[r2SCAN] an extra Ni atom in hydrogenated amorphous carbon (a-C:H) with 36% H, charge 0, mean over cells (remark: the glass is a bond-switching model; an electronic state is unsure): Bader charge of Ni at the migration saddle point = 0.45 e, saddle-point net spin moment for migration = 0.0 Bohr magnetons, first-neighbor distance of Ni at the saddle point for migration = 1.51 Å, transition-state strain energy of the glass matrix for migration = 2.35 eV
[rev-vdW-DF2] SiH3N(CH3)2(a) → SiH2N(CH3)2(a) + H(a) on Si-terminated NbSi2(10-12) predosed to a coverage of 5.2 I atoms/nm², 1.53 nm² cell (remark: this method missed its lab check on clean surfaces' barriers; an adsorbed state may be short-lived; the surface itself rearranges; the layer rearranges into a higher form than its reference, and a lower one may exist; no saddle, as the path falls straight to the products): energy of the highest point on the proposed path relative to the adsorbed reactant = 0.22 eV
[r²SCAN molecular dynamics] initially bare cubic TaN(100), then modified (added Cl: 10.4 per nm²), recoil ejection of Cl from the surface, kick along the outward normal to the Cl atom, which has 1 Cl-Ta bond to the surface and is outermost, 0.77 nm² cell at 0 K, one trajectory after a recoil of 5.141 eV: pull-back force on Cl at 9.92 fs = 1.94 eV/Å, pull-back force on Cl at 21.26 fs = 2.18 eV/Å, pull-back force on Cl at 34.33 fs = 1.89 eV/Å, pull-back force on Cl at 49.64 fs = 1.31 eV/Å, pull-back force on Cl at 66.46 fs = 0.85 eV/Å, pull-back force on Cl at 88.92 fs = 0.41 eV/Å
[r2SCAN] amorphous Ga2O3, O atom (bonded to 3 Ga; 2.86 Å from the defect) at interstitial H (charge -1; as H on metal; nearest metals Ga at 1.6 Å, Ga at 1.9 Å, Ga at 2.9 Å, Ga at 3.0 Å and Ga at 3.4 Å) (remark: such values missed their lab check; a learned potential made the glass; usually not the lowest form at this charge; includes a lasting rearrangement of the glass): ¹⁷O quadrupolar coupling constant C_Q = 5.05 MHz, electric field gradient asymmetry parameter = 0.33
[r²SCAN with a full core hole] amorphous oxide of In and Zn in the atomic ratio 1:5, O atom (of a hydroxyl; neighbours Zn at 2.04 Å (which has 4 O), Zn at 2.05 Å (4 O), In at 2.14 Å (5 O); H at 0.979 Å; 0.98 Å from the defect) at interstitial H (charge +1; as a hydroxyl; nearest metals In at 2.5 Å, Zn at 2.5 Å, Zn at 2.6 Å, Zn at 2.8 Å and Zn at 2.8 Å), 1 eV broadening, energy scale calibrated to ZnO's measured peak (remark: such values missed their lab check; a learned potential made the glass; includes a lasting rearrangement of the glass): O K-edge absorption onset at a cross section of 0.25 Mb = 533.62 eV, O K-edge XAS intensity-weighted average energy (IWAE, 528–548 eV) = 539.60 eV, energy of the 1st of 2 peaks in the oxygen K-edge X-ray absorption spectrum = 536.0 eV, energy position of oxygen K-edge XANES peak 2 of 2 = 538.6 eV
[r²SCAN-D4/SMD//B3LYP-D4] H3PO4-promoted aqueous-phase hydrolysis of the Si-N linkage in the Si(OH)3-N(CH3)SiH3 cluster representing SiCN, 3 further explicit waters, etchant at 1 mol/L, associative path (remark: this method missed its lab check): complexation free energy at 25 °C (reactant complex minus separated reactants) = 5.0 kJ mol⁻¹, activation free energy from the separated reactants to the first transition state (Si–O bond formation) at 25 °C = 27.2 kJ mol⁻¹, G_rel of the 1st intermediate (adduct, T = 25 °C, referenced to separated reactants) = 14.6 kJ mol⁻¹, free energy of intermediate 2 (an adduct) with respect to the isolated reactants at 25 °C = 16.6 kJ mol⁻¹, Gibbs free energy of the product complex relative to the separated reactants at 25 °C = -59.5 kJ mol⁻¹
[DD-PBE0 on HSE06 geometries] Ga1 N1, Ag_{Ga}, charge +1, spin 3/2, about C3v symmetry, nucleus: Ga with 4 N at 1.94 to 1.95 Å, 6.1 Å from the atom with the most spin, mean of 6 alike: ⁶⁹Ga nuclear quadrupole coupling eQV_zz/h = 1.42 MHz, spin density integrated over the atom's Voronoi cell = 0.001 electrons
[ωB97M-V/SMD//B3LYP-D4 with 12 explicit outer waters] dissociation step [Y(SO4)(H2O)7]⁺ = [Y(SO4)(OH)(H2O)6] + H⁺ (aqueous), ligand, in any protonation state: sulfate (remark: this method missed its lab check; the method's mean absolute error on like measurements is 1.6 log units): acid dissociation constant (pKa) at 25 °C = 6.2, standard reaction free energy ΔG° at 25 °C = 35.2 kJ mol⁻¹
[DD-PBE0 on HSE06 geometries] Si, Se_{Si}-F_{i} pair, charge 0, spin 1/2, about Cs symmetry, nucleus: Si with 4 Si at 2.36 to 2.37 Å, 5.83 Å from the atom with the most spin, mean of 6 alike (remark: probably depends on the cell's size; sensitive to the k-mesh; the isotropic part lacks core polarization): isotropic hyperfine interaction with the ²⁹Si nucleus = -19.4 MHz, anisotropic HF interaction constant b for ²⁹Si (defined by A∥ = a + 2b) = -0.25 MHz
[rev-vdW-DF2] CH3CH(CH3)NCHCHNC(CH3)CH3 adsorbed on Ni(111): shortest N–Ni bond length between adsorbate and surface = 1.90 Å, shortest C–Ni bond length between adsorbate and surface = 2.01 Å, maximum C-C bond length within the adsorbate = 1.53 Å, length of the longest C-N bond within the adsorbed species = 1.49 Å
[detailed balance with unit sticking on r²SCAN+rVV10//rev-vdW-DF2] adsorbed CH3CH(CH3)NCHCH3 on the Al/Cu-terminated (001) facet of the η2 phase of CuAl (lattice parameters a > c > b) (remark: the same calculation in rev-vdW-DF2 missed its lab check on binding energies): log10(k_des/s⁻¹) at 200 °C = 1.1, log10(k_des/s⁻¹) at 300 °C = 4.1, log10(k_des/s⁻¹) at 400 °C = 6.3
[TASK on r²SCAN geometries] heavily doped InSb (F-43m) with 1.56% substitution of In by Cd ([Cd] = 2.3×10²⁰ cm⁻³), periodic array of neutral dopants, at the undoped r2SCAN+rVV10 lattice, no spin-orbit coupling (remark: the same calculation in HSE06 missed its lab check): increase in the optical gap ΔE_g,opt (undoped host, rigid bands, equal hole density) = 0.271 eV, optical effective mass of the undoped host at the same hole concentration in the rigid-band approximation = 0.352 mₑ, unscreened plasma energy of the undoped host in the rigid-band approximation at the same hole concentration = 0.939 eV